Computed values

## monoclinic Y₆AuS₅ (space group C2/m), Mössbauer signal from 197Au nuclei
r2SCAN results
quadrupolar splitting for Au: 0.17 mm/s

## hexagonal Y₂Co₃Ga (space group P6₃/mmc)
r2SCAN results
spin stiffness D: 609 meV Å²
micromagnetic exchange stiffness: 9.7 pJ/m

## Cu(111) deposited on Si₃N₄(10−10) (α-silicon nitride structure)
r2SCAN+rVV10 results
remark: this method failed its lab check
ideal work of separation (W_sep): 1.70 J m⁻²
work of adhesion (capped at twice the metal surface energy): 1.70 J m⁻²
equilibrium contact angle: 95 °

## monoclinic CaFeCl₆ (space group C2/c)
HSE06 results
largest absolute integrated magnetization in any Fe atomic sphere: 4.05 μ_B
largest absolute integrated magnetization in any Cl atomic sphere: 0.45 μ_B

## Sr5Ir2Zn5 (space group C2/m), 193Ir Mössbauer spectrum
r2SCAN results
quadrupolar splitting for Ir: 2.12 mm/s
EFG tensor eigenvalue Vzz for Ir: 13.7 ×10²¹ V/m²
electric field gradient asymmetry η at the iridium nucleus: 0.18

## Mg2Cu on In2AsP(001)
r2SCAN results
interfacial energy γ: -0.04 J m⁻²

## monoclinic LiLu₂IrO₆ (space group P2₁/c), Mössbauer signal from 193Ir nuclei
r2SCAN results
quadrupolar splitting for Ir: 3.92 mm/s
EFG tensor eigenvalue Vzz for Ir: 25.1 ×10²¹ V/m²
electric field gradient asymmetry η at the iridium nucleus: 0.28

## CuAu-ordered CuInS₂
r2SCAN results
m* (hole polaron): 1.0 m0

## hexagonal LaSeF (space group P6₃/mmc)
r2SCAN + spin-orbit coupling results
undoped electrical conductivity over relaxation time along the a axis at 900 K: 1.7e-05 ×10¹⁸ per Ω m s
undoped electrical conductivity over relaxation time along the c axis at 900 K: 2.3e-05 ×10¹⁸ per Ω m s

## trigonal RhIrPt (space group P3m1), Mössbauer signal from 193Ir nuclei
r2SCAN results
quadrupolar splitting for Ir: 0.70 mm/s
EFG tensor eigenvalue Vzz for Ir: 4.51 ×10²¹ V/m²
electric field gradient asymmetry η at the iridium nucleus: 0.00

## rhombohedral BiSiSe₃ (space group R-3), Hᵢ defect
HSE06 results
transition level (+/−) above Ev: 0.59 eV
transition level (+/−) below Ec: 0.71 eV

## Sc2CoAuC (space group P4/mmm), 197Au Mössbauer spectrum
r2SCAN results
quadrupolar splitting for Au: -0.18 mm/s
EFG tensor eigenvalue Vzz for Au: -1.69 ×10²¹ V/m²
electric field gradient asymmetry η at the gold nucleus: 0.00